DFT results

HSE06 ΔSCF on r²SCAN+rVV10 geometries predicts that a Ga atom (in C2H5Ga; bonded to C, and to 2 O of the surface) of the adsorbed product of the step O-H* + O-GaEt2* → (O)2GaEt* + C2H6 (earlier: GaEt3 binds at O-H and loses Et as C2H6) on amorphous SiO2 with 4.1 OH per nm² (coverage 0.69 per nm²) (remark: not checked against measurements; one small patch, and a learned potential made the glass; the surface is metastable, as it has a lower form; the product may have lower forms) has a core-level Ga 2p3/2 binding-energy shift (relative to Ga bonded to 3 C in gaseous GaEt3) of 1.64 eV.
HSE06 ΔSCF on r²SCAN+rVV10 geometries gives a Ga atom (bonded to 3 C, and to N of the surface) of intact adsorbed GaEt3 on β-Si₃N₄(0001) surface with 6.0 NH₂ and 6.0 NH groups per nm² (θ = 0.67 nm⁻²) (remark: not checked against measurements) a core-level Ga 2p3/2 binding-energy shift (relative to Ga bonded to 3 C in gaseous GaEt3) of -2.96 eV.